At the r2SCAN+rVV10 level, monoclinic (P21/c) HfO2 with K on 6.25% of the cation sites and compensating vacancies on 4.69% of the O sites (stress-free, one quasi-random Hf30K2O61 cell) shows a mean static relative permittivity at constant strain of 16.7, a lowest principal static κ at fixed strain of 14.3, an intermediate principal value of the clamped static dielectric tensor of 17.9 and an ε_max^S (static, largest principal value) of 18.0.

According to r2SCAN+rVV10 with PBEsol's Born charges and ε∞, the 16-formula-unit anatase TiO2 cell containing 2 Nd_Ti and 1 oxygen vacancy (V_O) (lowest-energy config. found, stress = 0, SG P1, ideal anatase axes, a ≤ b, single domain, const. strain, T = 0 K) (remark: this method missed its lab check; the anatase cell is partly reconstructed; functionals give different space groups; the cell is polar, so this may be a frozen ferroelectric's response) has a mean static dielectric constant ε0 of 42.2, a static dielectric constant ε0 in the a direction of 62.1 and a static relative permittivity along the b axis of 40.2.